CaSc3Se4 (Cmmm) by r2SCAN → elastic constant C44 30.9 GPa, elastic constant C55 79.2 GPa, elastic constant C66 31.3 GPa
KMoF4 (P-1) by HSE06 → calculated band gap Eg 3.6 eV
CsK2RhO4 (I-42m) by r2SCAN shifted to the HSE06 gap → long-wavelength index of refraction 1.85, ε_inf 3.43, refractive index at a wavelength of 589 nm 1.98, long-wavelength birefringence 0.079, birefringence value (Δn) at λ = 589 nm 0.155, lowest photon energy with direct absorption coefficient α_dir ≥ 1 μm⁻¹ 2.57 eV
Sc3SnCN (P-3m1) by r2SCAN → first-neighbor distance r(Sc–C) 2.20 Å, first-neighbor distance r(Sc–N) 2.21 Å, first-neighbor distance r(Sc–Sn) 3.12 Å
YRuRhB2 (I-4m2) by r2SCAN → ε2^inter(3 eV) 12, ε2^inter(5 eV) 8.4
Sr4Sb2S (Cmce) by r2SCAN+rVV10 → per-atom electron population of the occupied Sb(5s) states 1.8, band center ε_5s − E_VBM of occupied Sb states -7.87 eV, per-atom electron population of the occupied Sb(5p) states 4.9, band center ε_5p − E_VBM of occupied Sb states -0.98 eV, per-atom electron population of the occupied S(3p) states 5.4, band center ε_3p − E_VBM of occupied S states -3.38 eV
Ce8Re13B12 (R-3m) by r2SCAN → real part of the relative permittivity at 633 nm 4.0, optical dielectric constant (imaginary part, 633 nm) 27
Pt8Zn2Ga (C2/m) by r2SCAN → ε2^inter(0.5 eV) 97, ε2^inter(0.75 eV) 63, ε2^inter(1 eV) 50, ε2^inter(1.25 eV) 44, ε2^inter(1.5 eV) 37, ε2^inter(2 eV) 27
Mo4AlGeC2 (P-6m2) by r2SCAN → Bader partial charge averaged over Mo sites 0.70 e, Bader partial charge averaged over Al sites 0.59 e, Bader partial charge averaged over Ge sites -0.46 e, Bader partial charge averaged over C sites -1.46 e
C8H2N10O9 (Fdd2) by r2SCAN + SOC → spin-orbit-induced spin splitting in the valence band 0.00 meV, conduction-band spin splitting 0.00 meV
C15H12ClN3O (P-1) by r2SCAN+rVV10 → elastic constant C11 17.1 GPa, elastic constant C12 5.7 GPa, elastic constant C13 7.7 GPa, elastic constant C22 47.0 GPa, elastic constant C23 7.3 GPa, elastic constant C33 28.7 GPa
Ba2PdTaO6 (Fm-3m) by HSE06 → calculated band gap Eg 0.0 eV
AuZr2S4 (Fd-3m) by r2SCAN → ΔHf -1.4 eV/atom
YbPdIn2 (Cmcm) by r2SCAN → principal EFG component Vzz at the Pd site 5.45 ×10²¹ V/m², ηQ(Pd) 0.63, absolute value of eQV_zz/h at the palladium nucleus 87.0 MHz, Pd NQR frequency ν_NQR (highest line) 24.5 MHz, principal EFG component Vzz at the In site 7.44 ×10²¹ V/m², ηQ(In) 0.41
GdScGe (I4/mmm) by r2SCAN → volume-normalized absorption cross section of a small nanosphere in water (400–700 nm) 16 μm²/μm³, volume-normalized absorption cross section of a small nanosphere in water (700–1350 nm) 4.5 μm²/μm³
Y2Au3Zn4Ga (P-4m2) by r2SCAN → shear modulus G 19.9 GPa, elastic modulus 56.1 GPa, Poisson's ratio 0.41, mass density 9.65 g cm⁻³, bulk modulus −V(∂P/∂V) 99.0 GPa, universal anisotropy index A^U 3.1
Gd3BiRu4O14 (R-3m) by r2SCAN → absolute value of eQV_zz/h at the bismuth nucleus 116 MHz, Bi NQR frequency ν_NQR (highest line) 18.6 MHz
TlPmCdCl6 (P-31c) by r2SCAN+rVV10 → mn* parallel to the (001) plane 0.69 m_0, electron mass parallel to the c-axis 1.6 m_0
Ta2NbAl2 (P4/mbm) by r2SCAN → Al–Al nearest-neighbor distance 2.47 Å, first-neighbor distance r(Ta–Al) 2.63 Å, first-neighbor distance r(Nb–Al) 2.75 Å
Na2Ce2USe6 (C2/m) by r2SCAN+rVV10 → first-neighbor distance r(U–Se) 2.83 Å, first-neighbor distance r(Ce–Se) 2.96 Å, first-neighbor distance r(Na–Se) 3.02 Å
LiTl2SnBr5 (Cmc2_1) by r2SCAN+rVV10 → distance to the convex hull 18 meV atom⁻¹, cohesive energy 2.99 eV/atom, mass density 5.59 g cm⁻³, formation energy with SOC -1.038 eV/atom
K2NdPmTe4 (P2/m) by r2SCAN+rVV10 shifted to the HSE06 gap → long-wavelength index of refraction 2.52, ε_inf 6.35, refractive index at a wavelength of 589 nm 2.88, long-wavelength birefringence 0.187, birefringence value (Δn) at λ = 589 nm 0.361, lowest photon energy with direct absorption coefficient α_dir ≥ 1 μm⁻¹ 2.62 eV
SrNiTeO6 (P312) by r2SCAN+U → K0 112 GPa
MgZnW2N4 (P-3m1) by r2SCAN shifted to the HSE06 gap → calculated optical absorption onset relative to Eg 1.31 eV, lowest photon energy with direct absorption coefficient α_dir ≥ 10 μm⁻¹ 3.05 eV, optical absorption coefficient for vertical transitions at a wavelength of 589 nm 0.00 per μm, photovoltaic efficiency limit of a 0.5 μm film from direct optical transitions 4.0 %